According to HSE06, the (110) surface of MgIrAgIn (space group F-43m) (9.1 Å film) has an electronic DOS in a window of about ±0.2 eV centered on the Fermi energy of 0.310 states/eV per atom.
According to r²SCAN, Ag₃CuIn (space group Pnma, #62) has an E_f of 0.01 eV/atom.
According to SevenNet-l3i5 (machine-learned potential), Pt₂Ni (space group I4₁/amd, #141) has a volume of 14.2 A^3/atom.
At the WC level, TaPd (space group P4/nmm, #129) shows an electronic DOS in a window of about ±0.2 eV centered on the Fermi energy of 0.577 states/eV per atom and an average vF of 4.680 10⁵ m/s.
According to AM05, a (001) surface slab of NbNi₂ (roughly 11 angstroms thick, using the ordered phase's crystallographic axes) has a vacuum work function of 4.34 eV.
According to LDA, a Tl substitutional on In (site 2 of 2) in KInBr₃ (space group P3̄, #147) (1 of 8 replaced) has a calculated largest spacing between adjacent energy levels near the Fermi level of 1.805 eV and a calculated energy of the lowest unoccupied state relative to the highest occupied state of 1.805 eV.
According to GGA-PBEsol, the (11-20) surface of NiAs-type MgTe (space group P63/mmc) (8.4 Å film) has a surface formation energy of 0.36 J/m².
At the PET-MAD-S 1.6 (machine-learned potential) level, a neutral vacant P site in Sc₇P₃ (space group P6₃mc, #186) (40-atom host supercell, Sc-rich regime) shows a formation enthalpy of 0.56 eV.
According to PET-OMat-S (machine-learned potential), Ag₂Cu₄BiAsSe₈ (space group Amm2, #38) has a transverse wave speed cT in a polycrystalline solid of 1.535 km s⁻¹ and a Debye temperature ΘD from the average sound velocity of 177.5 K.
According to vdW-DF3-opt1, GaSnTe (space group R3̄m, #166) has a volume of 31.9 A^3/atom.
At the r2SCAN+rVV10+SOC level, the (100) surface of Hf2AlSi2 (space group Immm) (9.6 Å film) shows an electronic DOS in a window of about ±0.2 eV centered on the Fermi energy of 0.464 states/eV per atom.
According to PBEsol+SOC, MgLa₂FeSe₃S₃ (space group R3, #146) has a net magnetic moment μ of 0.17 μ_B/atom.
At the GGA-PBEsol level, a neutral N interstitial defect in Au₈CuGe₂ (space group C2/m, #12) (pure-element reservoirs, 33-atom supercell) (remark: doubtful: the cell, or its vacuum, may be too small for this result) shows a formation enthalpy of 2.18 eV.
According to HSE06, the (10-11) surface of Ag2CuAl2 (space group R-3m) (9.9 Å film) has a calculated VBM–CBM gap of 0.00 eV.
According to GGA-PBEsol, the In₄GaNAs₄ (100) surface (space group I4̄, #82) (13.6 Å thick) has an IP of 4.84 eV.
At the SevenNet-0 (machine-learned potential) level, a neutral vacant Ir site (site 3 of 3) in Ir₅Rh₃ (space group Cmmm, #65) (32-atom host supercell, Ir-rich regime) shows a formation enthalpy of 1.51 eV.
At the GGA-PBEsol level, a neutral vacant C site (site 1 of 4) in Hf₅Ta₂C₇ (space group C2/m, #12) (42 atoms/cell) shows an electronic DOS in a window of about ±0.4 eV centered on the Fermi energy of 0.233 states/eV per atom.
According to HSE06, a (110) surface slab of Ca₂Pd₂In₃ (~8 Å thick, indexed on the ordered crystal's axes, outermost Ca replaced by Li) has a vacuum work function of 4.00 eV.
According to GGA-PBEsol, a neutral vacant Te site (5-fold site) in CeTe₂ (space group P4/nmm, #129) (24 atoms/cell) has an average outward movement of the atoms coordinating the defect site of 0.094 Å and a maximum host-atom displacement of 0.100 Å.
According to r²SCAN, MoNbAs₃ (space group C2/m, #12) has an average nearest-neighbor distance around Nb (CN = 6) of 2.613 Å.
At the GGA-PBEsol level, the Zr₃TiVN₅ (010) surface (space group Imm2, #44) (8.9 Å thick) (remark: not the ground state; doubtful) shows a vacuum work function of 2.63 eV.
At the GGA-PBEsol level, a neutral Ga vacancy (next to 6 Ga, 4 Hf and 2 Mo) in Hf2MoGa5 (space group I4/mmm) (32-atom cell, from the pure elements) shows a formation enthalpy of 1.74 eV.
According to r2SCAN+rVV10, W3ReS4Se4 (space group Pmm2) has an electronic DOS in a window of about ±0.4 eV centered on the Fermi energy of 0.186 states/eV per atom, an electron spin polarization in an energy window around EF of 11.71 % and a maximum atom-resolved spin moment of 0.366 μB.
At the HSE06 level, the BeGeSb₂ (110) surface (space group I4̄2d, #122) (10.3 Å thick) shows an electron affinity of 4.49 eV.